1. Pca2_1 HfO2 (111) slab in vacuum (5 cation layers), polar axis c, with 1 × (O²⁻ added on the positive face and O²⁻ taken off on the negative face) per 45 Å² cell: LDA on r²SCAN+rVV10 geometries (remark: not checked against measurements) parent bulk phase energy with the monoclinic (P21/c) bulk set to zero 48.6 meV per cation, vacuum level of the positively polarized surface relative to the negatively polarized surface 0.78 eV
2. unsupported (100) nanosheet comprising 6 cationic layers of orthorhombic Pbcn-ZrO2, hkl in the 5.0 × 5.6 × 5.2 Å cell setting, 2 H2O/29 Å² adsorbed on each face: r²SCAN on r²SCAN+rVV10 geometries (remark: not checked against measurements) parent bulk phase energy with the monoclinic (P21/c) bulk set to zero 125.9 meV per cation
3. Pca2_1 Hf0.5Zr0.5O2 (001) slab in vacuum (3 cation layers), polar axis c, Hf and Zr in alternate planes, 1×2 cell, with 1 × (O²⁻ added on the positive face and O²⁻ taken off on the negative face) per 53 Å² cell, faces named by its polarization as cut: PBEsol on r²SCAN+rVV10 geometries (remark: not checked against measurements) parent bulk phase energy with the monoclinic (P21/c) bulk set to zero 55.8 meV per cation